Calculated properties

cubic NiSi₂ [Fm3̄m], Bi impurity, chemical potentials bounded by the elemental phases or spontaneous vacancy formation, competing compounds not considered
functional: optB86b-vdW on r2SCAN geometries
remark: the same calculation in r2SCAN missed its lab check; this route is in doubt
activation energy for Si-vacancy-mediated diffusion at equilibrium under Ni-rich conditions, referenced to the most stable site: 0.63 eV
Si-rich equilibrium activation enthalpy of diffusion via V_Si, with its most stable site as the zero of energy: 1.12 eV

RuSi [Pm-3m], dissolved Pt, rich limits set by the pure elements or spontaneous vacancies, ignoring other compounds
functional: PBEsol on r2SCAN geometries
remark: the same calculation in r2SCAN missed its lab check; this route is in doubt
activation energy for Si-vacancy-mediated diffusion at equilibrium under Ru-rich conditions, referenced to the most stable site: 3.46 eV
Si-rich equilibrium activation enthalpy of diffusion via V_Si, with its most stable site as the zero of energy: 6.22 eV

hexagonal NbSi₂ [P6₂22], Zn impurity, chemical potentials bounded by the elemental phases or spontaneous vacancy formation, competing compounds not considered
functional: r2SCAN meta-GGA
remark: this method missed its lab check
activation energy for Si-vacancy-mediated diffusion at equilibrium under Nb-rich conditions, referenced to the most stable site: 2.46 eV
Si-rich equilibrium activation enthalpy of diffusion via V_Si, with its most stable site as the zero of energy: 3.26 eV

cubic CoSi₂ [Fm3̄m], Ga impurity, chemical potentials bounded by the elemental phases or spontaneous vacancy formation, competing compounds not considered
functional: PBEsol on r2SCAN geometries
remark: the same calculation in r2SCAN missed its lab check; this route is in doubt
activation energy for Si-vacancy-mediated diffusion at equilibrium under Co-rich conditions, referenced to the most stable site: 3.23 eV
Si-rich equilibrium activation enthalpy of diffusion via V_Si, with its most stable site as the zero of energy: 4.34 eV